According to TM, Ag1 F1 Pb1 Se1 (P4/nmm) has an E_f of -1.11 eV/atom.